We ran DFT-PBE on a film with its surfaces parallel to the (0001) planes of Si₂Ta (approx. thickness 11 Å, Mo instead of the outermost Ta) and found that its ⟨d_NN⟩ is 2.538 Å, its height difference Δz between the highest and lowest atoms is 8.895 Å and its distance from a substituted site to the nearest host atom in the film is 2.446 Å. We ran DFT-r2SCAN on the (110) face of alpha-BiLi (11.8 Å slab) and found that its ⟨d_NN⟩ is 3.118 Å, its slab thickness d between the centres of the outermost atoms is 9.401 Å and its minimum distance between any two atoms is 3.050 Å. We ran DFT-r2SCAN on the (110) face of GaSb (11.0 Å slab) and found that its ⟨d_NN⟩ is 2.643 Å, its slab thickness d between the centres of the outermost atoms is 9.204 Å and its minimum distance between any two atoms is 2.625 Å. When the (11-20) face of rhombohedral Al₂Ga₃Sb₅ in #160 (8.8 Å slab) is calculated with DFT-PBE, the ⟨d_NN⟩ is 2.679 Å, the slab thickness d between the centres of the outermost atoms is 7.204 Å and the minimum distance between any two atoms is 2.666 Å.